{"formula": "4H-SiC (P63mc) doped with antimony to 3.0×10²¹ cm⁻³ (6.25% of the carbon sites)", "case": "dopants: neutral and periodic, site: hexagonal, neighbors: 4 Si, lattice: undoped r2SCAN, site symmetry: 3m, SOC: off", "xc": "DFT-r2SCAN", "remark": "not checked against measurements; another form is close in energy, and other methods may prefer it; the valence band edge is ill-defined", "theoretical mean energy of the third-lowest majority-spin impurity band in the gap (above the valence band edge) [eV]": 1.64, "theoretical bottom of the third-lowest majority-spin impurity band in the gap (above the valence band edge) [eV]": 1.42, "theoretical top of the third-lowest majority-spin impurity band in the gap (above the valence band edge) [eV]": 2.00, "filling of the third-lowest majority-spin impurity band in the gap [%]": 86, "share on Sb of the third-lowest majority-spin impurity band in the gap [%]": 24, "share on Sb's neighbors of the third-lowest majority-spin impurity band in the gap [%]": 26}
{"formula": "4H-SiC (P63mc) doped with indium to 1.3×10²¹ cm⁻³ (2.78% of the carbon sites)", "case": "dopants: neutral and periodic, site: hexagonal, neighbors: 4 Si, lattice: undoped r2SCAN, site symmetry: 3m, SOC: off", "xc": "DFT-r2SCAN", "remark": "not checked against measurements; another form is close in energy, and other methods may prefer it", "theoretical mean energy of the third-lowest majority-spin impurity band in the gap (above the valence band edge) [eV]": 1.78, "theoretical bottom of the third-lowest majority-spin impurity band in the gap (above the valence band edge) [eV]": 1.41, "theoretical top of the third-lowest majority-spin impurity band in the gap (above the valence band edge) [eV]": 2.06, "filling of the third-lowest majority-spin impurity band in the gap [%]": 86, "share on In of the third-lowest majority-spin impurity band in the gap [%]": 31, "share on In's neighbors of the third-lowest majority-spin impurity band in the gap [%]": 25}